Simulation summary

VBr3 [P-1], u: 6.4, double counting: following, kelvin: 600
functional: PBEsol+DMFT at 600 K with U = 6.4 eV, paramagnetic
maximum persistent local magnetic moment along one axis in the paramagnetic state (DMFT): 2.1 Bohr magnetons
max. local √⟨m_z²⟩ (DMFT): 2.32 Bohr magnetons

Mg5CoO6 [C2/m], u: 8.7, double counting: following, kelvin: 600
functional: PBEsol+DMFT at 600 K with U = 8.7 eV, paramagnetic
maximum persistent local magnetic moment along one axis in the paramagnetic state (DMFT): 2.9 Bohr magnetons
max. local √⟨m_z²⟩ (DMFT): 2.90 Bohr magnetons